Fe3 N8 Sr8 (C2/m)
functional: r2SCAN meta-GGA
theoretical density: 4.56 g cm⁻³
ΔE vs. competing phases: 13 meV atom⁻¹
atomization energy per atom: 4.29 eV per atom
N(EF): 0.19 per eV per atom

B1 Ba1 Na1 O3 (C2/m)
functional: r2SCAN meta-GGA
theoretical density: 4.50 g cm⁻³
ΔE vs. competing phases: -36 meV atom⁻¹
atomization energy per atom: 5.71 eV per atom

As1 F6 H1 I3 O1 P1 (Pnma)
functional: r2SCAN+rVV10
theoretical density: 3.90 g cm⁻³
ΔE vs. competing phases: 219 meV atom⁻¹
atomization energy per atom: 3.23 eV per atom

C1 Ga2 Ti6 (Fm-3m), NSP calculation
functional: r2SCAN meta-GGA
theoretical density: 5.35 g cm⁻³
atomization energy per atom: 5.09 eV per atom
N(EF): 2.087 per eV per atom

hafnium titanate (P21212)
functional: r2SCAN meta-GGA
theoretical density: 7.15 g cm⁻³
ΔE vs. competing phases: 44 meV atom⁻¹
atomization energy per atom: 7.25 eV per atom
measured: HfTiO4 (Pbcn): density 7.21 g/cm³

Si1 V1 Zr1 (P4/nmm)
functional: r2SCAN meta-GGA
theoretical density: 5.78 g cm⁻³
ΔE vs. competing phases: -68 meV atom⁻¹
atomization energy per atom: 5.82 eV per atom
N(EF): 0.43 per eV per atom

Br2 H1 N3 Sr6 (P-3m1)
functional: r2SCAN meta-GGA
theoretical density: 4.40 g cm⁻³
ΔE vs. competing phases: 4 meV atom⁻¹
atomization energy per atom: 3.78 eV per atom

O8 Sn1 Ti3 (Cmmm)
functional: r2SCAN meta-GGA
theoretical density: 4.99 g cm⁻³
ΔE vs. competing phases: 35 meV atom⁻¹
atomization energy per atom: 6.26 eV per atom

kesterite Cu2BeSnSe4
functional: r2SCAN meta-GGA
theoretical density: 5.50 g cm⁻³
ΔE vs. competing phases: 19 meV atom⁻¹
atomization energy per atom: 3.60 eV per atom

NaPF6 (Fm-3m)
functional: r2SCAN meta-GGA
theoretical density: 2.39 g cm⁻³
ΔE vs. competing phases: 8 meV atom⁻¹
atomization energy per atom: 4.17 eV per atom
measured: density 2.505 g/cm³ (cubic)

ilmenite sodium bismuthate(V)
functional: r2SCAN meta-GGA
theoretical density: 6.49 g cm⁻³
ΔE vs. competing phases: -20 meV atom⁻¹
atomization energy per atom: 3.65 eV per atom
measured: density 6.5 g/cm³ (given as relative density)

Hg4TeS3 (Pmn21)
functional: r2SCAN+rVV10
theoretical density: 7.70 g cm⁻³
ΔE vs. competing phases: 46 meV atom⁻¹
atomization energy per atom: 2.01 eV per atom
N(EF): 0.00 per eV per atom

Co1 O8 W2 Y1 (P2)
functional: r2SCAN+U
theoretical density: 7.48 g cm⁻³
ΔE vs. competing phases: 38 meV atom⁻¹

In3VO6 (Ia-3)
functional: r2SCAN+U
theoretical density: 6.56 g cm⁻³
ΔE vs. competing phases: 33 meV atom⁻¹

Zr3Tc2Zn (P-3m1)
functional: r2SCAN meta-GGA
theoretical density: 8.27 g cm⁻³
ΔE vs. competing phases: 2 meV atom⁻¹
atomization energy per atom: 5.59 eV per atom
N(EF): 0.46 per eV per atom

orthorhombic yttrium orthoferrite
functional: r2SCAN meta-GGA
theoretical density: 5.71 g cm⁻³
ΔE vs. competing phases: 0 meV atom⁻¹
atomization energy per atom: 6.27 eV per atom
measured: density 5.667 g/cm³ (perovskite, from unit-cell volume)

Ni5 O6 (C2/m)
functional: r2SCAN meta-GGA
theoretical density: 6.21 g cm⁻³
ΔE vs. competing phases: 44 meV atom⁻¹
atomization energy per atom: 4.77 eV per atom

Pb4SnTe5 (R-3m)
functional: r2SCAN+rVV10
theoretical density: 7.81 g cm⁻³
ΔE vs. competing phases: 3 meV atom⁻¹
atomization energy per atom: 3.29 eV per atom

Lu1 O9 Sb3 (P21/m)
functional: r2SCAN+rVV10
theoretical density: 7.31 g cm⁻³
ΔE vs. competing phases: -10 meV atom⁻¹
atomization energy per atom: 4.97 eV per atom

Mn1 Ni6 Zn1 (P4/mmm)
functional: r2SCAN meta-GGA
theoretical density: 8.87 g cm⁻³
ΔE vs. competing phases: 14 meV atom⁻¹
atomization energy per atom: 4.23 eV per atom
N(EF): 0.58 per eV per atom

Mo1 Sc1 Si1 (Pnma)
functional: r2SCAN meta-GGA
theoretical density: 5.54 g cm⁻³
ΔE vs. competing phases: -34 meV atom⁻¹
atomization energy per atom: 5.44 eV per atom
N(EF): 0.50 per eV per atom

Co1 Fe4 (Cmmm)
functional: r2SCAN meta-GGA
theoretical density: 8.15 g cm⁻³
ΔE vs. competing phases: 6 meV atom⁻¹
atomization energy per atom: 4.78 eV per atom
N(EF): 0.43 per eV per atom

perovskite CaTcO3
functional: r2SCAN meta-GGA
theoretical density: 5.33 g cm⁻³
ΔE vs. competing phases: -56 meV atom⁻¹
atomization energy per atom: 5.81 eV per atom

TaCo3 (R-3m)
functional: DFT (PBEsol)
theoretical density: 12.86 g cm⁻³
ΔE vs. competing phases: -82 meV atom⁻¹
N(EF): 0.83 per eV per atom
measured: TaCo3 (α, Cu3Au type, Pm-3m): density 12.25 g/cm³ (X-ray density, metastable phase, X-ray diffraction)

La2O (P4/mmm)
functional: r2SCAN meta-GGA
theoretical density: 7.05 g cm⁻³
ΔE vs. competing phases: 40 meV atom⁻¹
atomization energy per atom: 5.57 eV per atom
N(EF): 0.99 per eV per atom

Bi5 Ca3 Pd6 (Immm)
functional: r2SCAN meta-GGA
theoretical density: 9.37 g cm⁻³
ΔE vs. competing phases: 26 meV atom⁻¹
atomization energy per atom: 3.61 eV per atom
N(EF): 0.42 per eV per atom

HfTiC2 (R-3m)
functional: r2SCAN meta-GGA
theoretical density: 9.17 g cm⁻³
ΔE vs. competing phases: 47 meV atom⁻¹
atomization energy per atom: 7.55 eV per atom
N(EF): 0.12 per eV per atom

Ni2 Sc7 Te2 (Imm2)
functional: r2SCAN meta-GGA
theoretical density: 4.82 g cm⁻³
ΔE vs. competing phases: 5 meV atom⁻¹
atomization energy per atom: 4.51 eV per atom
N(EF): 0.74 per eV per atom

Cd1 Cr2 S1 Se3 (Imm2)
functional: r2SCAN meta-GGA
theoretical density: 5.30 g cm⁻³
ΔE vs. competing phases: 8 meV atom⁻¹
atomization energy per atom: 3.53 eV per atom

Mo1 O2 Sn1 (C2/m)
functional: r2SCAN meta-GGA
theoretical density: 6.99 g cm⁻³

Ti3CO (C2/c)
functional: r2SCAN meta-GGA
theoretical density: 4.89 g cm⁻³
ΔE vs. competing phases: 70 meV atom⁻¹
atomization energy per atom: 6.47 eV per atom
N(EF): 0.59 per eV per atom

Be1 N4 Si2 Zn1 (Pc)
functional: r2SCAN meta-GGA
theoretical density: 4.17 g cm⁻³
ΔE vs. competing phases: 31 meV atom⁻¹
atomization energy per atom: 5.37 eV per atom